| crystal | symmetry | theory | result |
|---|---|---|---|
| potassium barium niobium sulfide (KBaNbS4) | Pnma | HSEsol | magnetization M 0.00 μB per atom |
| kesterite Cu2BeSnSe4 | - | HSE06 with spin-orbit coupling where it matters, at 300 K | hole density-of-states effective mass (HSE06) 0.92 m_0 |